First-principles data

SG4 run on titanium cobalt ruthenium silicide Ti3Co2RuSi3 (space group Amm2) (remark: doubtful: the cell and its end members may not have kept one structure) finished: energy of mixing from TiCoSi and TiRuSi in the P-62m structure = 6.434 meV/atom
DFT-PBEsol run on Hf3Zr2CN4 (space group I4/mmm), (110) surface, 4.5 Å film finished: density of states within about 0.2 eV of the Fermi level = 0.481 states/eV per atom
rVV10 run on AsSb2Se2 (space group C2/m), substitutional Sn on the Sb site (SnSb) (3-fold site), site fraction 1/12 finished: density of states within about 0.4 eV of the Fermi level = 0.212 states/eV per atom
MACE-MPA-0 (machine-learned potential) run on yttrium germanide YGe3 (space group Cmcm) finished: formation energy = -0.47 eV per atom
r2SCAN+D3(BJ) run on Hf4S4Se3Te (space group P3m1), substitutional As on the S site (AsS) (site 1 of 4), site fraction 1/12 finished: density of states within about 0.4 eV of the Fermi level = 0.165 states/eV per atom
DFT-HSE06 run on calcium gold arsenide CaAuAs (space group P6_3mc), (11-20) face, 4.4 Å thick layer finished: ionization potential = 4.35 eV
PBEsol+D3(BJ) run on orthorhombic CaGe2O5, substitutional In on the Ge site (InGe) (6-fold site), site fraction 1/8 finished: net spin moment of the cell = 1 μB, largest spin moment on one atom = 0.131 μB
DFT-r2SCAN run on magnesium lanthanum palladium germanide MgLaPd2Ge2 (space group P-3m1), (10-10) face, 11.2 Å thick layer finished: work function = 4.38 eV
HISS run on La-Ga-Sn compound La4GaSn3 (space group Pmm2), substitutional Pb on the Ga site (PbGa), site fraction 1/4 finished: density of states within about 0.4 eV of the Fermi level = 0.611 states/eV per atom
DFT-r2SCAN run on Pb7S3Se3Te (space group P1) finished: lattice constant a = 4.344 Å, lattice constant b = 9.706 Å, lattice constant c = 10.63 Å
DFT-PBEsol run on Hf2Ta4C5 (space group C2/m), N substituting for C (next to 6 Hf), 1 in 15 finished: substitution energy = -1.76 eV
PET-MAD-S 1.6 (machine-learned potential) run on Ta-Nb-Al compound TaNb2Al (space group P4/mmm), (110) face, 9.5 Å thick layer finished: surface energy = 2.24 J/m²
PBEsol+D3 run on In4NP3 (space group P3m1), (11-20) face, 8.0 Å thick layer finished: electron affinity = 4.33 eV
DFT-HSE06 run on Li2BaMg2Si2 (space group R-3m), (10-10) surface, 6.5 Å film (remark: doubtful: it includes the strain energy of another functional's geometry) finished: surface energy = 1.01 J/m²
MACE-MPA-0 (machine-learned potential) run on Mg6Ga5Al (space group Immm) finished: lowest optical phonon at the zone centre (negative if imaginary) = 55.80 cm⁻¹
PET-OMAD-S+D3(BJ) (machine-learned potential) run on hafnium nitride Hf3N4 (space group Pnma) finished: formation energy = -1.89 eV per atom
DFT-PBEsol run on B2CRh2Y (space group I4/mmm), (100) face, 9.4 Å thick layer finished: surface energy = 2.15 J/m²
SOGGA11 run on LiLaPtSn (space group F-43m), Au substituting for Pt, 1 in 8 finished: substitution energy = 1.24 eV
DFT (LDA) run on Ni-Cu-Al compound Ni2Cu2Al3 (space group R3m) finished: density of states within about 0.4 eV of the Fermi level = 0.557 states/eV per atom
DFT-PBEsol run on Ni-Au-Zn compound NiAu2Zn2 (space group C2/m), (001) face, 5.3 Å thick layer finished: density of states within about 0.2 eV of the Fermi level = 0.456 states/eV per atom
optPBE-vdW run on Rh-Co compound Rh2Co3 (space group R-3m), (11-20) face, 10.3 Å thick layer (remark: doubtful: it includes the strain energy of another functional's geometry) finished: surface energy = 2.28 J/m²
DFT (LDA) run on Mg2O6SbSc (space group R3), neutral missing Mg atom (VMg) (site 2 of 2), calculated in a cell of 40 atoms finished: calculated widest gap near the Fermi level = 3.661 eV, calculated gap between filled and empty levels = 0.039 eV
HISS run on Ag-Al compound Ag2Al (space group P2_1/m) finished: calculated band gap = 0.00 eV
DFT (LDA) run on FePbO3 (space group R-3), sheet, 1 layer (remark: doubtful) finished: work function = 3.67 eV